Compound	Symmetry	Method	Lowest optical phonon at the zone centre (negative if imaginary) [cm⁻¹]
InGaAlAs3	Imm2, No. 44	PET-OMAD-S+D3(BJ) (machine-learned potential)	49.87
Co4HfZrSi4	C2/m	DFT-PBE	99.56
ScTaGe4	F222, No. 22	DFT-PBEsol	89.41
Bi3SbSe2Te4	Cm, No. 8	DFT-PBEsol	34.41